Computed values

compound; system; theory; remark; thermochemical threshold at 0 K [eV]
reaction GeO(OH)(g) + e⁻ → GeO⁺(g) + OH(g) + 2e⁻; -; r²SCAN-D4//ωB97X-D3(BJ); not checked against measurements; 12.69
reaction GeO(OH)2(g) + e⁻ → GeO(OH)⁺(g) + OH(g) + 2e⁻; -; ωB97M-V//ωB97X-D3(BJ); not checked against measurements; 13.22
the gas-phase dissociative electron attachment e⁻ + Ta(NtBu)(NH2)3 → Ta(NH2)3 + NtBu⁻; -; B2GP-PLYP-D3(BJ)//ωB97X-D3(BJ); not checked against measurements; 6.17
the gas-phase dissociative electron attachment e⁻ + CuCp(PF3) → CuCp + PF3⁻; -; PBE0-D3(BJ)//ωB97X-D3(BJ); not checked against measurements; 2.15
gas-phase dissociative electron attachment e⁻ + AlMe2(OEt) → AlMe2⁻ + OEt; -; PBE0-D3(BJ)//ωB97X-D3(BJ); "not checked against measurements; a structure keeps a stray imaginary mode"; 3.91
gas-phase dissociative electron attachment e⁻ + Zn(EtCp)2 → Zn(EtCp)⁻ (as loosely held pieces) + EtCp; -; PBE0-D3(BJ)//ωB97X-D3(BJ); not checked against measurements; 0.67
dissociative attachment of a free electron to GeHF2Cl (gas phase, products GeF2Cl⁻ and H); -; ωB97M-V//ωB97X-D3(BJ); not checked against measurements; -0.39
the gas-phase ion-pair formation e⁻ + MoF5(OH) → MoF4(OH)⁺ + F⁻ + e⁻; -; PBE0-D3(BJ)//ωB97X-D3(BJ); "not checked against measurements; a structure keeps a stray imaginary mode"; 9.68
dissociative ionization of gaseous CF3OH into CF2OH + F⁺ + 2 e⁻ by electron impact; parent molecule: trifluoromethanol; r²SCAN-D4//ωB97X-D3(BJ); -; 22.83
dissociative attachment of an electron to an isolated Si(SiCl3) molecule yielding SiCl3⁻ and atomic Si; -; r²SCAN-D4//ωB97X-D3(BJ); not checked against measurements; 0.02
gas-phase formation of a rearranged NSi2H6⁺ ion via e⁻ + AlCl2(NSi2H6) → AlCl2 + NSi2H6⁺ + 2e⁻; -; r²SCAN-D4//ωB97X-D3(BJ); not checked against measurements; 10.50
the gas-phase dissociative electron attachment e⁻ + MoOCl(NH2) → MoOCl + NH2⁻; -; ωB97M-V//ωB97X-D3(BJ); "not checked against measurements; a ground state's spin is unsure"; 3.06
dissociative attachment of a free electron to VOBr2 (gas phase, products VOBr⁻ and Br); -; PBE0-D3(BJ)//ωB97X-D3(BJ); not checked against measurements; 1.49
gas-phase dissociative ionization e⁻ + MeNO2 → NO2⁺ + CH3 + 2 e⁻; parent molecule: nitromethane; CCSD(T)//ωB97X-D3(BJ); -; 12.08
e + VOF3 → F + VOF2+ + 2e (dissociative ionization, gas phase); -; B2GP-PLYP-D3(BJ)//ωB97X-D3(BJ); not checked against measurements; 15.08
the gas-phase ion-pair formation e⁻ + Au(PF3) → Au⁺ + PF3⁻ + e⁻; -; CCSD(T)//ωB97X-D3(BJ); not checked against measurements; 10.36